{"compound": "amorphous indium-gallium oxide (1:5 In:Ga)", "system": "interstitial H (charge 0; as a hydroxyl; nearest metals Ga at 2.1 Å, Ga at 2.4 Å, In at 2.7 Å, Ga at 2.7 Å and Ga at 3.3 Å)", "method": "r²SCAN", "remark": "not checked against measurements; a learned potential made the glass; this form is never the stable one in HSE06", "rms EPR linewidth ΔB_rms (whole pattern, In, Ga and H hyperfine structure) [mT]": 115.3, "rms EPR linewidth ΔB_rms (whole pattern, In, Ga and H hyperfine structure, top-contributing nucleus left out) [mT]": 12.4, "spin-density participation ratio normalised to a cell of about 180 atoms": 0.026}
{"compound": "amorphous indium-zinc oxide (1:1 In:Zn)", "system": "O vacancy (charge +1; the missing O was bonded to 3 In; nearest metals In at 1.9 Å, In at 2.1 Å, In at 2.7 Å, Zn at 3.0 Å and Zn at 3.3 Å)", "method": "LAK on r2SCAN geometries", "remark": "not checked against measurements; a learned potential made the glass; this form is never the stable one in HSE06", "rms EPR linewidth ΔB_rms (whole pattern, In, Ga and H hyperfine structure) [mT]": 243.2, "rms EPR linewidth ΔB_rms (whole pattern, In, Ga and H hyperfine structure, top-contributing nucleus left out) [mT]": 125.7, "spin-density participation ratio normalised to a cell of about 160 atoms": 0.062}
{"compound": "a-In–Ga–Zn–O with cation ratio In:Ga:Zn = 3:1:2", "system": "interstitial H (charge 0; as H on metal; nearest metals Zn at 1.7 Å, In at 1.9 Å, In at 2.8 Å, Zn at 2.9 Å and Zn at 3.0 Å)", "method": "r²SCAN", "remark": "not checked against measurements; a learned potential made the glass; the structure isn't a minimum in HSE06; this form is never the stable one in HSE06", "rms EPR linewidth ΔB_rms (whole pattern, In, Ga and H hyperfine structure) [mT]": 15.3, "rms EPR linewidth ΔB_rms (whole pattern, In, Ga and H hyperfine structure, top-contributing nucleus left out) [mT]": 11.1, "spin-density participation ratio normalised to a cell of about 170 atoms": 0.065}
{"compound": "a-In–Ga–Zn–O with cation ratio In:Ga:Zn = 4:2:3", "system": "O vacancy (charge +1; the missing O was bonded to 1 In, 1 Ga and 1 Zn; nearest metals Ga at 1.7 Å, In at 2.0 Å, Zn at 2.3 Å, In at 3.2 Å and Zn at 3.4 Å)", "method": "HSE06 on r2SCAN geometries", "remark": "not checked against measurements; a learned potential made the glass; this form is never the stable one in HSE06", "rms EPR linewidth ΔB_rms (whole pattern, In, Ga and H hyperfine structure) [mT]": 90.2, "rms EPR linewidth ΔB_rms (whole pattern, In, Ga and H hyperfine structure, top-contributing nucleus left out) [mT]": 44.2, "spin-density participation ratio normalised to a cell of about 170 atoms": 0.049}
{"compound": "a-In–Ga–Zn–O with cation ratio In:Ga:Zn = 10:1:1", "system": "O vacancy (charge +1)", "method": "LAK on r2SCAN geometries", "remark": "not checked against measurements; a learned potential made the glass; such forms are almost never the stable ones; some sites may ionize in a larger cell; some sites ionize in HSE06", "total In, Ga and H hyperfine broadening of the ESR signal (1σ), average of 9 sites [mT]": 222.4, "SD of the complete ESR hyperfine pattern from In, Ga and H (minimum of 9 sites) [mT]": 43.4, "second-moment width √M2 of the whole EPR spectrum from In, Ga and H hyperfine couplings (highest of 9 sites) [mT]": 484.1, "1σ variation in the total rms hyperfine broadening of the ESR spectrum by In, Ga and H nuclei over 9 sites [mT]": 150.8}
{"compound": "amorphous gallium-zinc oxide (5:1 Ga:Zn)", "system": "O vacancy (charge +1; the missing O was bonded to 3 Ga; nearest metals Ga at 1.9 Å, Ga at 2.1 Å, Ga at 2.4 Å, Ga at 2.4 Å and Ga at 3.2 Å)", "method": "HSE06 on r2SCAN geometries", "remark": "not checked against measurements; a learned potential made the glass; this form is never the stable one in HSE06", "rms EPR linewidth ΔB_rms (whole pattern, In, Ga and H hyperfine structure) [mT]": 59.3, "rms EPR linewidth ΔB_rms (whole pattern, In, Ga and H hyperfine structure, top-contributing nucleus left out) [mT]": 39.9, "spin-density participation ratio normalised to a cell of about 170 atoms": 0.041}
{"compound": "amorphous InGaZnO4 quenched at 270 K/ps", "system": "O vacancy holding one H (charge 0; as H on metal; the missing O was bonded to 1 In, 1 Ga and 1 Zn; nearest metals Zn at 1.7 Å, In at 2.1 Å, Ga at 2.5 Å, Zn at 3.2 Å and Zn at 3.5 Å)", "method": "HSE06 on r2SCAN geometries", "remark": "not checked against measurements; a learned potential made the glass; this form is never the stable one in HSE06", "rms EPR linewidth ΔB_rms (whole pattern, In, Ga and H hyperfine structure) [mT]": 123.0, "rms EPR linewidth ΔB_rms (whole pattern, In, Ga and H hyperfine structure, top-contributing nucleus left out) [mT]": 9.8, "spin-density participation ratio normalised to a cell of about 170 atoms": 0.041}
{"compound": "amorphous In-Zn oxide (In:Zn = 1:3)", "system": "O vacancy holding two H (charge +1; with a neutral H atom or a hole on O)", "method": "HSE06 on r2SCAN geometries", "remark": "not checked against measurements; a learned potential made the glass; such forms are almost never the stable ones; some sites aren't minima in HSE06; some sites ionize in HSE06", "total In, Ga and H hyperfine broadening of the ESR signal (1σ), average of 4 sites [mT]": 14.2, "SD of the complete ESR hyperfine pattern from In, Ga and H (minimum of 4 sites) [mT]": 9.9, "second-moment width √M2 of the whole EPR spectrum from In, Ga and H hyperfine couplings (highest of 4 sites) [mT]": 19.7, "1σ variation in the total rms hyperfine broadening of the ESR spectrum by In, Ga and H nuclei over 4 sites [mT]": 4.1}
{"compound": "amorphous gallium-zinc oxide (1:5 Ga:Zn)", "system": "interstitial H (charge 0; as H on metal; nearest metals Zn at 1.7 Å, Zn at 1.8 Å, Zn at 2.4 Å, Zn at 2.7 Å and Zn at 3.4 Å)", "method": "r²SCAN", "remark": "not checked against measurements; a learned potential made the glass; the structure isn't a minimum in HSE06; this form is never the stable one in HSE06", "rms EPR linewidth ΔB_rms (whole pattern, In, Ga and H hyperfine structure) [mT]": 11.0, "rms EPR linewidth ΔB_rms (whole pattern, In, Ga and H hyperfine structure, top-contributing nucleus left out) [mT]": 0.2, "spin-density participation ratio normalised to a cell of about 150 atoms": 0.057}
{"compound": "a-In–Ga–Zn–O with cation ratio In:Ga:Zn = 2:1:2", "system": "O vacancy (charge +1; the missing O was bonded to 2 Ga and 1 Zn; nearest metals Ga at 1.6 Å, Zn at 2.2 Å, Ga at 2.7 Å, Zn at 2.9 Å and Ga at 3.4 Å)", "method": "HSE06 on r2SCAN geometries", "remark": "not checked against measurements; a learned potential made the glass; this form is never the stable one in HSE06", "rms EPR linewidth ΔB_rms (whole pattern, In, Ga and H hyperfine structure) [mT]": 95.9, "rms EPR linewidth ΔB_rms (whole pattern, In, Ga and H hyperfine structure, top-contributing nucleus left out) [mT]": 6.1, "spin-density participation ratio normalised to a cell of about 160 atoms": 0.032}
{"compound": "Ga2O3 with an amorphous structure", "system": "O vacancy (charge +1; the missing O was bonded to 3 Ga; nearest metals Ga at 1.7 Å, Ga at 1.9 Å, Ga at 2.1 Å, Ga at 3.0 Å and Ga at 3.5 Å)", "method": "HSE06 on r2SCAN geometries", "remark": "not checked against measurements; a learned potential made the glass; this form is never the stable one in HSE06", "rms EPR linewidth ΔB_rms (whole pattern, In, Ga and H hyperfine structure) [mT]": 70.1, "rms EPR linewidth ΔB_rms (whole pattern, In, Ga and H hyperfine structure, top-contributing nucleus left out) [mT]": 13.4, "spin-density participation ratio normalised to a cell of about 180 atoms": 0.037}
{"compound": "a-In–Ga–Zn–O with cation ratio In:Ga:Zn = 1:4:1", "system": "O vacancy (charge +1; the missing O was bonded to 1 In and 2 Ga; nearest metals In at 1.4 Å, Ga at 1.8 Å, Ga at 3.2 Å, Ga at 3.3 Å and Ga at 3.4 Å)", "method": "LAK on r2SCAN geometries", "remark": "not checked against measurements; a learned potential made the glass; this form is never the stable one in HSE06", "rms EPR linewidth ΔB_rms (whole pattern, In, Ga and H hyperfine structure) [mT]": 190.9, "rms EPR linewidth ΔB_rms (whole pattern, In, Ga and H hyperfine structure, top-contributing nucleus left out) [mT]": 44.2, "spin-density participation ratio normalised to a cell of about 170 atoms": 0.048}